(101) surface of α-cristobalite SiO$_2$ with 4.9 Q³ silanols/nm², band of the O-H stretch of weakly hydrogen-bonded OH bonded to Si and Zn (one mode per cell) at the reacting site after the step Zn-O-H* + Hf(NMe2)4 → Zn-O-Hf(NMe2)3* + HNMe2 (earlier: ZnMe2 binds at O-H and loses Me as CH4, then H2O replaces the grafted group's Me with OH, releasing CH4), 1.6 nm² surface cell
functional: DFT-PBEsol
remark: the product may have lower forms
mean length of the stretching bonds: 0.987 Å